Computed values

According to vdW-DF3-opt2, 1T-NbTe$_{2}$ in #164 has a total magnetic moment per atom of 0.0 Bohr magnetons per atom. According to r2SCAN, SnRhCe in #189 (remark: the magnetic order is undecided) has a total magnetic moment per atom of 0.0 Bohr magnetons per atom. At the r2SCAN+rVV10 level, ordered In$_{0.25}$Ga$_{0.75}$Se$_{0.25}$S$_{0.75}$ in #160 shows a total magnetic moment per atom of 0.0 Bohr magnetons per atom. According to PBEsol, LaCu3BeSi in P-6m2 has a total magnetic moment per atom of 0.0 Bohr magnetons per atom. According to r2SCAN+rVV10, MnSbSe$_{2}$I in #12 has a total magnetic moment per atom of 0.0 Bohr magnetons per atom. According to r2SCAN+rVV10, Mg$_{4}$KAs$_{3}$ in #166 has a total magnetic moment per atom of 0.0 Bohr magnetons per atom. According to r2SCAN, PbAgLu in #216 has a total magnetic moment per atom of 0.0 Bohr magnetons per atom. At the r2SCAN level, Sn$_{2}$Sb$_{3}$Te$_{2}$ in #166 shows a total magnetic moment per atom of 0.0 Bohr magnetons per atom. At the r2SCAN level, LaBiSe in P4/nmm shows a total magnetic moment per atom of 0.0 Bohr magnetons per atom. At the r2SCAN+rVV10 level, TlCs$_{2}$SbI$_{6}$ in #225 shows a total magnetic moment per atom of 0.0 Bohr magnetons per atom. At the r2SCAN+rVV10 level, BaLiCl$_{3}$ in #221 shows a total magnetic moment per atom of 0.0 Bohr magnetons per atom. According to r2SCAN+rVV10, Zn$_{2}$NH$_{2}$F$_{3}$ in #17 has a total magnetic moment per atom of 0.0 Bohr magnetons per atom. According to r2SCAN+rVV10, LiGe$_{2}$As$_{3}$ in #36 has a total magnetic moment per atom of 0.0 Bohr magnetons per atom. At the PBE level, GaFe$_{3}$H in #221 shows a total magnetic moment per atom of 1.2 Bohr magnetons per atom. At the r2SCAN level, Be$_{3}$Na$_{2}$O$_{4}$ in #155 shows a total magnetic moment per atom of 0.0 Bohr magnetons per atom. At the r2SCAN level, Mg5InGa in C2/m shows a total magnetic moment per atom of 0.0 Bohr magnetons per atom.